Simulation summary

With DFT (r2SCAN), we obtain for MgCaRb2As2 in P-4m2, tetragonal (on the lattice of Rb2CaMgSb2) a lowest optical phonon at the zone centre (negative if imaginary) of 45.75 cm⁻¹.
With BLYP, we obtain for Y2O3 in P63/mmc a lowest optical phonon at the zone centre (negative if imaginary) of 40.69 cm⁻¹.
With MACE-MPA-0 (machine-learned potential), we obtain for ScCa2C3 in Immm, orthorhombic a lowest optical phonon at the zone centre (negative if imaginary) of 93.81 cm⁻¹.
With DFT (PBEsol), we obtain for Al5InPAs5 in Pmm2, orthorhombic a lowest optical phonon at the zone centre (negative if imaginary) of 49.40 cm⁻¹, a mean lattice thermal conductivity at 300 K of 24.74 W/(m K) and a mean lattice thermal conductivity at 300 K with a single isotope of each element of 24.76 W/(m K).
With DFT (r2SCAN), we obtain for Ni2NbW6Ta3 in Immm, orthorhombic a lowest optical phonon at the zone centre (negative if imaginary) of 109.3 cm⁻¹.
With PET-OMat-S+D3(BJ) (machine-learned potential), we obtain for Hg4ZnSe2Te3 in R3m (-1% biaxial strain in the (11-20) plane) a lowest optical phonon at the zone centre (negative if imaginary) of 14.94 cm⁻¹.
Calculations on Cu5Co4 in I4/mmm, tetragonal with MACE-MPA-0 (machine-learned potential) yield a lowest optical phonon at the zone centre (negative if imaginary) of 128.8 cm⁻¹.
With DFT (r2SCAN), we obtain for alpha-Al4SiC4 (+3% uniaxial strain along [1-100]) a lowest optical phonon at the zone centre (negative if imaginary) of 84.53 cm⁻¹.